Crystal, Case, Functional, Remark, E(pre-reaction complex) − E(empty glass) − E(free molecule) [eV]
amorphous SiCN:H dielectric whose H atomic fraction is 39% (represented by Si36N22C28H54), "reaction Si-N + H2O → Si-OH + H-N of one molecule with one Si-N bond, one bond chosen as representative, 1.72 Å long, coordination 4 N at the attacked Si and 3 Si at the leaving N, angles to the bond at that N 120° and 127°", rev-vdW-DF2 on r²SCAN+rVV10 geometries, not checked against measurements; the glass is a bond-switching model, -0.33
OSG (SiCOH) with two methyl groups per three Si atoms (modeled as Si27C18O45H54), "reaction Si-O + HF → Si-F + H-O of one molecule with one Si-O bond, single typical site: bond length 1.61 Å, Si under attack with 4 O neighbors, departing O with 2 Si neighbors and a bond angle of 145°", r²SCAN+rVV10, not checked against measurements; the glass is a bond-switching model, -0.48
compacted SiO2 glass, "reaction Si-O + HF → Si-F + H-O of one molecule with one Si-O bond, single typical site: bond length 1.63 Å, Si under attack with 4 O neighbors, departing O with 2 Si neighbors and a bond angle of 131°", rev-vdW-DF2 on r²SCAN+rVV10 geometries, not checked against measurements; the glass is a bond-switching model, -0.25
organosilicate glass (SiCOH) with one methyl group to each Si (modelled as Si22C22O33H66), "reaction Si-CH3 + H2 → Si-H + CH4 of one molecule with one Si-CH3 bond, at one 1.85 Å bond picked as typical, with the attacked Si bonded to 3 O and 1 C, and the leaving C to 3 H and 1 Si at angles of 110°, 111° and 112° to the bond", r²SCAN on r²SCAN+rVV10 geometries, not checked against measurements; the glass is a bond-switching model, 0.09
hydrogenated amorphous silicon carbide (SiC:H) with 42% H (modelled as Si40C44H60), "reaction Si-Si + HCl → Si-Cl + H-Si of one molecule with one Si-Si bond, at one 2.28 Å bond picked for a low transition state, with the attacked Si bonded to 2 C and 2 Si, and the leaving Si to 3 C and 1 Si at angles of 103°, 112° and 117° to the bond", r²SCAN on r²SCAN+rVV10 geometries, not checked against measurements; the glass is a bond-switching model, 0.46
"a-SiBCN (8 at.% H, Si28B24N54C8H10 supercell)", "reaction Si-N + HF → Si-F + H-N of one molecule with one Si-N bond, at one 1.83 Å bond picked for a low product, with the attacked Si bonded to 3 N and 1 C, and the leaving N to 1 B and 2 Si at angles of 97° and 127° to the bond", PBE0-D3(BJ) on r²SCAN+rVV10 geometries, not checked against measurements; the glass is a bond-switching model; this glass's gap and easiest reactions may be those of defects, -0.25
methyl-terminated OSG (SiCOH) with Me/Si ≈ 0.33 (Si30C10O55H30 cell), "reaction Si-O + HF → Si-F + H-O of one molecule with one Si-O bond, single typical site: bond length 1.61 Å, Si under attack with 4 O neighbors, departing O with 2 Si neighbors and a bond angle of 132°", r²SCAN+rVV10, not checked against measurements; the glass is a bond-switching model, -0.45
fluorosilicate glass (SiOF) with 7 atomic percent fluorine (model composition Si36F8O68), "reaction Si-F + HBr → Si-Br + HF of one molecule with one Si-F bond, one 1.58 Å bond chosen for a low-energy saddle point, first coordination shell 1 F + 3 O around the attacked Si and 1 Si around the leaving F", r²SCAN+rVV10, not checked against measurements; the glass is a bond-switching model, -0.43
"amorphous Si28B6P4O75 (BPSG, 3 B : 2 P : 14 Si)", "reaction P=O + H2O → P(OH)-OH of one molecule with one P=O bond, at one 1.46 Å bond picked for a low product, with the attacked P bonded to 4 O, and the double bond's O to 1 P", r²SCAN on r²SCAN+rVV10 geometries, not checked against measurements; the glass is a bond-switching model; other bonds change too, -0.84
glassy HfO2, "reaction Hf-O + H2O → Hf-OH + H-O of one molecule with one Hf-O bond, one typical site with d(Hf–O) = 2.21 Å, CN(attacked Hf) = 6 O, CN(leaving O) = 4 Hf, ∠Hf–O–Hf = 92°, 97° and 121° to this bond", PBE0-D3(BJ) on r²SCAN+rVV10 geometries, not checked against measurements; a learned potential made the glass; other bonds change too; the search is unsure in glasses with a metal, 1.05
"SiOₓ glass (x = 1.5, simulated as Si44O66)", "reaction Si-Si + HF → Si-F + H-Si of one molecule with one Si-Si bond, at one 2.34 Å bond picked as typical, with the attacked Si bonded to 2 O and 2 Si, and the leaving Si to 4 Si at angles of 96°, 97° and 104° to the bond", rev-vdW-DF2 on r²SCAN+rVV10 geometries, not checked against measurements; the glass is a bond-switching model, 0.00
amorphous SiCN:H dielectric whose H atomic fraction is 21% (represented by Si46N32C26H28), "reaction Si-H + H2O → Si-OH + H2 of one molecule with one Si-H bond, for a representative 1.48 Å bond between the Si under attack (bound to 1 H, 1 N, 2 C) and the leaving-group H (bound to 1 Si)", rev-vdW-DF2 on r²SCAN+rVV10 geometries, not checked against measurements; the glass is a bond-switching model; this glass's gap and easiest reactions may be those of defects, -0.45
"a-SiOCN (11 at.% H, Si40O40N18C10H14 supercell)", "reaction Si-O + NH3 → Si-NH2 + H-O of one molecule with one Si-O bond, at one 1.68 Å bond picked for a low transition state, with the attacked Si bonded to 2 O, 1 N and 1 C, and the leaving O to 2 Si at an angle of 153° to the bond", r²SCAN+rVV10, not checked against measurements; the glass is a bond-switching model; other bonds change too, -0.39
non-crystalline SiO2 with 1 mol of OH per 6 mol of Si (simulation cell Si36O75H6), "reaction Si-O + H2 → Si-H + H-O of one molecule with one Si-O bond, scission of one 1.63 Å bond chosen for its low-energy product, with 4 O around the attacked silicon and 2 Si subtending 125° at the leaving oxygen", r²SCAN+rVV10, not checked against measurements; the glass is a bond-switching model, 0.18
phosphosilicate glass with one P to eight Si (modelled as Si32P4O74), "reaction P-O + H2 → P-H + H-O of one molecule with one P-O bond, at one 1.57 Å bond picked as typical, with the attacked P bonded to 4 O, and the leaving O to 1 P and 1 Si at an angle of 153° to the bond", r²SCAN+rVV10, not checked against measurements; the glass is a bond-switching model, -0.14
amorphous Hf2Si2O5N2, "reaction Hf-N + H2O → Hf-OH + H-N of one molecule with one Hf-N bond, at one 2.01 Å bond picked for a low transition state, with the attacked Hf bonded to 3 O and 2 N, and the leaving N to 4 Hf at angles of 96°, 103° and 151° to the bond", r²SCAN on r²SCAN+rVV10 geometries, not checked against measurements; a learned potential made the glass; other bonds change too; the search is unsure in glasses with a metal, -0.59